Calculated properties

Task: estimate the vdW-DF result for hexagonal Au5 W1 in #189.
Answer: mean atomic volume 18.6 Å^3/atom

Task: estimate the GGA-PBEsol result for tetragonal Ga1 Mg1 Ni2 in #123.
Answer: mean atomic volume 12.8 Å^3/atom

Task: estimate the GGA-PBEsol result for tetragonal Co1 Cu1 Pt2 in #123.
Answer: mean atomic volume 13.1 Å^3/atom

Q: What does HSE give for triclinic Ag1 I6 Na1 in #2 ((001) plane strained biaxially by +1.5%)?
A: The mean atomic volume is 47.1 Å^3/atom.

Q: What does r2SCAN+rVV10 give for monoclinic Fe1 Nb2 S5 Te1 in #8?
A: The mean atomic volume is 20.6 Å^3/atom.

Q: What does GGA-PBEsol give for hexagonal Ag3 Cu2 Sc3 in #189?
A: The mean atomic volume is 17.5 Å^3/atom.

Q: What does r²SCAN give for tetragonal Ge4 Mo1 Ni2 Zr1 in #99?
A: The mean atomic volume is 15.1 Å^3/atom.

Q: What does r2SCAN+D3(BJ) give for trigonal Nb1 S1 Se1 in #156?
A: The mean atomic volume is 20.5 Å^3/atom.